Calculated properties

| crystal | space group | case | functional | remark | result |
|---|---|---|---|---|---|
| interstitial H at the (-111) twin boundary in monoclinic HfO2 | - | charge +1, one solute atom per 1.32 nm² | GGA-PBEsol | not checked against measurements; no finite-size charge correction; the two grains differ in potential | most negative segregation energy from an interstitial site in bulk HfO2 (negative if segregation is favoured) -0.88 eV |
| θ-Al2O3 | C2/m | Zr migration by the interstitial mechanism, path: the lowest for long-range travel along one line, charge +2 | GGA-PBEsol | not checked against measurements | activation barrier for hopping 1.39 eV |
| α-cristobalite SiO2(101) surface with 4.9 single silanol groups per nm² | - | band of the antisymmetric Si-C stretch of CH3 bonded to Si (mixed with the rock of CH3 bonded to Si; one mode per cell) at the reacting site before the step O-SiMe3* + InMe3 → O-InMe2* + SiMe4 (earlier: SiMe3(NMe2) binds at O-H and loses NMe2 as HNMe2), 1.6 nm² cell | rev-vdW-DF2 | such values missed their lab check in r2SCAN+rVV10; less sure, as it couples to atoms that were held | ν̃_harm 678 cm⁻¹ |
| t-ZrO2 (101) slab in vacuum (P42/nmc, 6 cation layers) | - | indexed on a 3.6 × 3.6 × 5.2 Å cell, bare, doped with 1 Be for Zr and 1 O vacancy per 45 Å² cell, dopants in the outermost cation layer | r²SCAN on r²SCAN+rVV10 geometries | not checked against measurements | E_sol per Be (wurtzite BeO → monoclinic ZrO2) 1.025 eV per Be; change in vacuum-level discontinuity on dopant incorporation (surface near the dopants minus remote surface) -0.09 eV |
| shorted capacitor of monoclinic (P21/c) Hf0.5Zr0.5O2 (001) between RuAl(110) electrodes | - | 8 cation planes thick, ordered alloy, clamped to the polar phase's lattice, twofold axis a along the polar phase's long axis, CsCl-type RuAl strained to fit the film, abrupt single-domain model | RPBE on r²SCAN+rVV10 geometries | not checked against measurements | out-of-plane electric field strength in the film 0.0 MV/cm |
| GeTe | R3m | polar rhombohedral structure, in compression along [0001], other stresses relaxed | r2SCAN meta-GGA | past the first instability in r2SCAN | transverse strain perpendicular to the loading direction and to [2-1-10] at 8% compressive strain 1.5 %; transverse strain perpendicular to the loading direction and to [2-1-10] at 10% compressive strain 2.0 %; transverse strain perpendicular to the loading direction and to [2-1-10] at 12% compressive strain 2.6 %; transverse strain perpendicular to the loading direction and to [2-1-10] at 14% compressive strain 3.3 %; transverse strain perpendicular to the loading direction and to [2-1-10] at 16% compressive strain 4.1 %; transverse strain perpendicular to the loading direction and to [2-1-10] at 18% compressive strain 5.0 % |
| amorphous multicomponent oxide with In, Ga and Zn cations in a mole ratio of 2:3:1 | - | O atom (bonded to 2 In and 1 Ga; 3.72 Å from the defect) at an O vacancy (charge +2; the missing O was bonded to 4 In; nearest metals In at 2.2 Å, In at 2.4 Å, In at 2.6 Å, Ga at 2.7 Å and In at 2.8 Å) | r2SCAN meta-GGA | such values missed their lab check; a learned potential made the glass | ¹⁷O quadrupolar coupling constant C_Q 5.69 MHz; quadrupolar asymmetry 0.31 |
| a-In-Ga-O (cation ratio In:Ga = 1:2) | - | O atom (neighbours Ga at 1.95 Å (which has 5 O), In at 2.10 Å (6 O), In at 2.11 Å (6 O); 3.62 Å from the defect) at an O vacancy (charge 0; the missing O was bonded to 2 In and 1 Ga; nearest metals Ga at 1.6 Å, In at 1.9 Å, In at 2.4 Å, Ga at 3.0 Å and Ga at 3.4 Å), 1 eV broadening, energy scale calibrated to ZnO's measured peak | r²SCAN with a full core hole | such values missed their lab check; a learned potential made the glass | O K-edge absorption onset at a cross section of 0.25 Mb 531.47 eV; center of mass of the O K-edge XAS spectrum between 528 and 548 eV 538.34 eV; O K-edge XAS peak position (1st of 4 peaks) 533.3 eV; position of the 2nd of 4 oxygen K-edge absorption peaks 537.8 eV; O K-edge XANES peak position (peak 3 of 4) 540.3 eV; O K-edge XANES peak energy (peak 4 of 4) 545.1 eV |